We ran DFT (LDA) on a neutral Ge vacancy in Mg2GeSiN4 (P21) (32-atom cell) and found that its mean outward displacement of first-shell atoms from the defect site is 0.164 Å and its maximum host-atom displacement is 0.292 Å. When a sheet of HfTi3N4Cl4 (Cmm2) (2 layers) is calculated with DFT (LDA) (remark: doubtful), the E_vac − E_CBM is 6.1 eV. We ran DFT-r2SCAN on an ordered Sn0.5Si0.5O2(0 1 0) slab (P21212, #18) (4.9 Å slab) and found that its mean nearest-neighbour distance is 1.721 Å, its slab thickness between the outermost nuclei is 4.412 Å and its separation of the closest pair of atoms is 1.591 Å. When a N_{O} center (site 5 of 6) in ordered W0.75Mo0.25O3 (P4mm, #99) (8.33% N doping) is calculated with DFT-PBE, the total magnetic moment per cell is 0.977 μ_B and the maximum local spin moment is 0.463 μ_B.